Computed values

r2SCAN+SOC predicts that In-site Sn (Sn_In) (site 2 of 3) in ordered CuIn1.5Ga0.5 (P-4m2) (on 1 of 12 sublattice sites) has a density of states N(E) averaged over approximately EF ± 0.4 eV of 0.298 states/eV per atom. LDA gives a neutral Sr vacancy in SrNi2Sb2 (P4/nmm) (30-atom cell) a density of states N(E) averaged over approximately EF ± 0.4 eV of 0.625 states/eV per atom. r2SCAN+SOC gives a neutral Te antisite on the Rh site (Te_Rh) (4-fold site) in Rh2Te (P31m) (27-site supercell) (remark: doubtful: a label or description may not fit the structure that was computed) a density of states N(E) averaged over approximately EF ± 0.4 eV of 0.438 states/eV per atom. optPBE-vdW gives a neutral vacant Si site (Va_Si) (4-fold site) in Sr2Au4InSi3 (P-4m2) (30-site supercell) a density of states N(E) averaged over approximately EF ± 0.4 eV of 0.449 states/eV per atom. PBEsol predicts that a neutral vacant Ge site (Va_Ge) in Ba2GeTe5 (Cm) (32-site supercell) has a density of states N(E) averaged over approximately EF ± 0.4 eV of 0.245 states/eV per atom. HSE06 gives a neutral Zn-on-Ni antisite in ScNiZn3 (Pm-3m) (30-atom cell) a density of states N(E) averaged over approximately EF ± 0.4 eV of 0.357 states/eV per atom. HSE12s gives a neutral vacant Ge site (Va_Ge) (4-fold site) in LiLaGe2 (Pnma) (32-site supercell) a density of states N(E) averaged over approximately EF ± 0.4 eV of 0.254 states/eV per atom. MS0 predicts that Te-site Se (Se_Te) in Cu2NiZnTe4 (I-42m) (on 1 of 16 sublattice sites) has a density of states N(E) averaged over approximately EF ± 0.4 eV of 0.665 states/eV per atom. WC predicts that a neutral vacant W site (Va_W) (site 1 of 2) in W4Mo3 (C2/m) (28-site supercell) has a density of states N(E) averaged over approximately EF ± 0.4 eV of 0.585 states/eV per atom. PBEsol gives YSc2GaN (P4/mmm) a density of states N(E) averaged over approximately EF ± 0.4 eV of 0.435 states/eV per atom. HSE06 predicts that Ga-site Cd (Cd_Ga) in WCr4Ga (F-43m) (on 1 of 4 sublattice sites) has a density of states N(E) averaged over approximately EF ± 0.4 eV of 0.375 states/eV per atom. vdW-DF3-opt2 predicts that 4Ha-tantalum(IV) selenide has a density of states N(E) averaged over approximately EF ± 0.4 eV of 0.680 states/eV per atom. PBEsol gives In3AsSb2 (C2/m) a density of states N(E) averaged over approximately EF ± 0.4 eV of 0.375 states/eV per atom. HSE06 gives W2Mo7Pt3 (Pm) a density of states N(E) averaged over approximately EF ± 0.4 eV of 0.637 states/eV per atom. mBEEF predicts that Nb-site La (La_Nb) in AlB2-type niobium diboride (on 1 of 8 sublattice sites) has a density of states N(E) averaged over approximately EF ± 0.4 eV of 0.337 states/eV per atom. r2SCAN+SOC predicts that a neutral vacant Ge site (Va_Ge) in Ba4GeP (P4/mmm) (24-site supercell) (remark: doubtful: the average over energy may be far from the value at the Fermi level itself, and can even change the other way) has a density of states N(E) averaged over approximately EF ± 0.4 eV of 0.690 states/eV per atom. PBEsol gives a neutral vacant N site (Va_N) (site 3 of 3) in HfZr2N3 (P-6m2) (48-site supercell) a density of states N(E) averaged over approximately EF ± 0.4 eV of 0.279 states/eV per atom. PBEsol predicts that Ge-site Zn (Zn_Ge) in UCu2Ge2 (I4/mmm) (on 1 of 10 sublattice sites) has a density of states N(E) averaged over approximately EF ± 0.4 eV of 1.390 states/eV per atom, a spin polarization near the Fermi level of 74.38 %, a net spin magnetic moment per cell of 11.97 μB and a largest on-site spin moment of 2.076 μB. r2SCAN+SOC gives Y-site Sr (Sr_Y) (18-fold site) in Y2Pd5Cu5 (Pmmm) (on 1 of 4 sublattice sites) a density of states N(E) averaged over approximately EF ± 0.4 eV of 0.303 states/eV per atom. HSE06 predicts that a neutral Pd vacancy in Pd2Ag2Al (I4/mmm) (25-atom cell) has a density of states N(E) averaged over approximately EF ± 0.4 eV of 0.231 states/eV per atom. HSE06 gives Zn substituting for Ta in theta-TaN (P-6m2) (1 in 18) a density of states N(E) averaged over approximately EF ± 0.4 eV of 0.143 states/eV per atom. HISS predicts that a neutral vacant Ge site (Va_Ge) (site 2 of 4) in Y3Fe2Ge7 (P2/m) (24-site supercell) has a density of states N(E) averaged over approximately EF ± 0.4 eV of 0.297 states/eV per atom, a spin polarization near the Fermi level of -7.14 %, a net spin magnetic moment per cell of 10.46 μB and a largest on-site spin moment of 2.711 μB. r2SCAN predicts that a neutral vacant Mg site (Va_Mg) (next to 10 Mg and 2 Mn) in Mg14MnGa (P-6m2) (48-site supercell) has a density of states N(E) averaged over approximately EF ± 0.4 eV of 0.388 states/eV per atom, a spin polarization near the Fermi level of -16.40 % and a largest on-site spin moment of 4.428 μB. HSE06 predicts that a neutral vacant Zr site (Va_Zr) (next to 2 C and 4 N) in ZrNbCN (Pmm2) (32-site supercell) has a density of states N(E) averaged over approximately EF ± 0.4 eV of 0.265 states/eV per atom. BEEF-vdW gives a neutral vacant Cr site (Va_Cr) in Nb2CrMn (P4/mmm) (32-site supercell) a density of states N(E) averaged over approximately EF ± 0.4 eV of 0.833 states/eV per atom. PBEsol predicts that a neutral vacant Rh site (Va_Rh) (11-fold site) in SrRh6As4 (P-6m2) (33-site supercell) has a density of states N(E) averaged over approximately EF ± 0.4 eV of 0.460 states/eV per atom. PBEsol predicts that Zn2V3O8 (C2/m) has a density of states N(E) averaged over approximately EF ± 0.4 eV of 0.467 states/eV per atom, a spin polarization near the Fermi level of 48.16 % and a largest on-site spin moment of 0.734 μB. HSE06+D3(BJ) predicts that HfZrSeTe3 (P1) has a density of states N(E) averaged over approximately EF ± 0.4 eV of 0.114 states/eV per atom. HISS predicts that Cu-site Fe (Fe_Cu) (next to 1 Ag, 1 Co and 10 Cu) in CoAgCu5 (P1) (on 1 of 20 sublattice sites) has a density of states N(E) averaged over approximately EF ± 0.4 eV of 0.236 states/eV per atom, a spin polarization near the Fermi level of -5.51 %, a net spin magnetic moment per cell of 3.549 μB and a largest on-site spin moment of 3.551 μB. HSE06 predicts that In-site Ga (Ga_In) (6-fold site) in In7Sn3 (P63mc) (on 1 of 28 sublattice sites) has a density of states N(E) averaged over approximately EF ± 0.4 eV of 0.448 states/eV per atom. r2SCAN+D3(BJ) gives S-site As (As_S) (site 1 of 2) in 4Hb-tantalum disulphide (P63/mmc) (on 1 of 24 sublattice sites) a density of states N(E) averaged over approximately EF ± 0.4 eV of 0.492 states/eV per atom. r2SCAN predicts that Fe-site Zn (Zn_Fe) in Heusler FeCo2Ge (Fm-3m) (on 1 of 8 sublattice sites) has a density of states N(E) averaged over approximately EF ± 0.4 eV of 0.197 states/eV per atom, a spin polarization near the Fermi level of 62.03 %, a net spin magnetic moment per cell of 42 μB and a largest on-site spin moment of 3.089 μB.